First-principles data

cotunnite-type BaF<sub>2</sub> | r²SCAN | density 5.43 g/cm³ | energy above competing phases 20 meV/atom | cohesive energy 5.43 eV/atom [expt.: density = 5.409 g/cm³ (orthorhombic); BaF2 (Fm-3m): cohesive energy = 1533 kJ/mol (atomization energy of the solid, per formula unit)]
Sr<sub>3</sub>Sn<sub>4</sub>Se<sub>7</sub> in P1 | r²SCAN+rVV10 | density 5.28 g/cm³ | energy above competing phases 38 meV/atom | cohesive energy 4.02 eV/atom
Pb<sub>2</sub>LaF<sub>7</sub> in C2/m, spin polarisation off | r²SCAN | density 6.97 g/cm³
Na<sub>3</sub>CH<sub>2</sub>Cl<sub>3</sub> in Cmme | r²SCAN | density 2.02 g/cm³ | energy above competing phases 24 meV/atom | cohesive energy 3.60 eV/atom